{"compound": "U2Co3Si", "space_group": "P63/mmc", "system": "(21-30) facet", "method": "r2SCAN", "workfunction [eV]": 3.6}
{"compound": "D019 Mn3Ga", "space_group": "P63/mmc", "system": "(30-31) surface", "method": "r2SCAN", "workfunction [eV]": 4.3}
{"compound": "Th3In2C", "space_group": "P4132", "system": "(310) facet", "method": "r2SCAN", "workfunction [eV]": 3.3}
{"compound": "TiMo3", "space_group": "Immm", "system": "(013) facet", "method": "r2SCAN", "workfunction [eV]": 3.8}
{"compound": "Y4Ni2GaGe4", "space_group": "C2/m", "system": "(311) facet, non-spin-polarized", "method": "r2SCAN", "workfunction [eV]": 3.7}
{"compound": "Ni3RhSi4", "space_group": "P21/m", "system": "(001) facet, non-spin-polarized", "method": "r2SCAN", "workfunction [eV]": 4.5}
{"compound": "NdMg4Ga2", "space_group": "Cmmm", "system": "(010) facet", "method": "r2SCAN", "workfunction [eV]": 3.8}
{"compound": "IrB3", "space_group": "P63/mmc", "system": "(10-10) facet", "method": "r2SCAN", "workfunction [eV]": 4.7}
{"compound": "HfMoO4", "space_group": "C2/m", "system": "(201) facet", "method": "PBEsol", "workfunction [eV]": 5.2}
{"compound": "Os3Si7", "space_group": "Im-3m", "system": "(110) facet", "method": "r2SCAN", "workfunction [eV]": 4.7}
{"compound": "TaMo4", "space_group": "I4/mmm", "system": "(110) facet", "method": "r2SCAN", "workfunction [eV]": 4.5}
{"compound": "Ti2NbBi", "space_group": "P42/mmc", "system": "(111) facet", "method": "LDA", "workfunction [eV]": 4.0}
{"compound": "AgCu2AsTe4", "space_group": "I-42m", "system": "(103) facet", "method": "r2SCAN", "workfunction [eV]": 5.1}
{"compound": "Sc5HfC4", "space_group": "C2/m", "system": "(401) facet", "method": "r2SCAN", "workfunction [eV]": 3.3}
{"compound": "C14 MoFe2", "system": "(10-11) facet", "method": "r2SCAN", "workfunction [eV]": 4.2}
{"compound": "Ta8Os", "space_group": "I4/mmm", "system": "(211) surface", "method": "r²SCAN+rVV10", "workfunction [eV]": 4.2}
{"compound": "Li5MoO5", "space_group": "C2/m", "system": "(001) facet", "method": "r2SCAN", "workfunction [eV]": 1.7}
{"compound": "MgPd2Pt5", "space_group": "I4/mmm", "system": "(112) facet", "method": "r²SCAN+rVV10", "workfunction [eV]": 4.9}
{"compound": "Ag3ZnIn", "space_group": "P21/m", "system": "(20-1) facet", "method": "r2SCAN", "workfunction [eV]": 4.3}
{"compound": "Sc5SbS4", "space_group": "Immm", "system": "(011) facet", "method": "r2SCAN", "workfunction [eV]": 2.3}
{"compound": "Sc4Pd2In5", "space_group": "P2/m", "system": "(102) surface", "method": "r2SCAN", "workfunction [eV]": 4.2}
{"compound": "SrCu4As2", "space_group": "R-3m", "system": "(0001) surface", "method": "r²SCAN+rVV10", "workfunction [eV]": 2.5}
{"compound": "Ba3CaGa3", "space_group": "P63/mmc", "system": "(21-30) facet", "method": "r2SCAN", "workfunction [eV]": 2.5}
{"compound": "Sc4Zn", "space_group": "C2/m", "system": "(201) facet", "method": "PBEsol", "workfunction [eV]": 3.4}